DFT results

| Crystal | Space group | System | Method | Remark | Total spin magnetic moment of the cell [μB] | Maximum atom-resolved spin moment [μB] |
|---|---|---|---|---|---|---|
| HfZrO4 | P-4m2 | Ta substituting for Hf, 1 in 4 | DFT (PBEsol) | doubtful: the moment doesn't fit the electron count, so bands are partly filled on this k-mesh | 0.716 | 0.495 |
| rhombohedral ordered InP0.75As0.25 | R3m, No. 160 | Si atom occupying an As lattice site, site fraction 1/4 | DFT-LDA | doubtful: the moment doesn't fit the electron count, so bands are partly filled on this k-mesh | 0.555 | 0.138 |
| orthorhombic NbTaO5 | Pmm2, No. 25 | N atom occupying an O lattice site (site 3 of 6), 2.5% N doping | DFT (PBEsol) | - | 1.002 | 0.499 |
| tetragonal AlBP2 | P-4m2, No. 115 | Si atom occupying a P lattice site, site fraction 1/16 | PW91 | doubtful | 0.342 | 0.097 |
| ZnCl2 | I-42d | Au substituting for Zn, 1 in 10 | DFT (PBE) | - | 1 | 0.365 |
| antifluorite rubidium telluride | Fm-3m, No. 225 | P atom occupying a Te lattice site, site fraction 1/8 | DFT (PBEsol) | - | 1 | 0.676 |
| orthorhombic barium disilicide | Pnma, No. 62 | N atom occupying a Si lattice site (site 3 of 3), site fraction 1/16 | HSE06 hybrid DFT | doubtful | 0.000 | 0.000 |
| shandite-type SnInCo3S2 | - | neutral S antisite on the Sn site, calculated in a cell of 28 atoms | DFT (PBEsol) | doubtful: the moment doesn't fit the electron count, so bands are partly filled on this k-mesh | 1.823 | 0.212 |
| tetragonal InSc2YN4 | I4/mmm, No. 139 | Pb atom occupying a Sc lattice site, site fraction 1/8 | r2SCAN+rVV10 | doubtful: the moment doesn't fit the electron count, so bands are partly filled on this k-mesh | 0.869 | 0.135 |
| cubic barium fluoride | Fm-3m, No. 225 | neutral Li interstitial defect, calculated in a cell of 24 atoms | DFT (PBE) | doubtful | 0.186 | 0.004 |
| tetragonal HgCs2F4 | I4/mmm, No. 139 | S atom occupying a F lattice site (next to 1 Hg), (001) biaxial strain ε∥ = -1.5% (ordered-cell indexing), 1 of 20 sublattice sites | r2SCAN meta-GGA | - | 1 | 0.341 |
| MnZn4Se5 | Cm | Ga substituting for Zn (site 1 of 4), 1 in 12 | DFT (PBE) | doubtful: the moment doesn't fit the electron count, so bands are partly filled on this k-mesh | 14.12 | 4.130 |
| AlAs | I-4m2 | neutral Al vacancy, under +1.5% of biaxial strain in the (001) plane, 32-atom cell | DFT-LDA | doubtful: the moment doesn't fit the electron count, so bands are partly filled on this k-mesh | 1.67 | 0.299 |
| CdSbS2Br | C2/m | Si substituting for Sb, 25% Si | PBE+rVV10L | - | 1 | 0.240 |
| monoclinic ordered Na0.5Li0.5C | C2, No. 5 | neutral C vacancy (site 3 of 3), calculated in a cell of 24 atoms | RPBE | - | 2 | 1.552 |
| graphite (C) | P63/mmc | neutral C interstitial, 36-atom cell | DFT-LDA | - | 2 | 0.103 |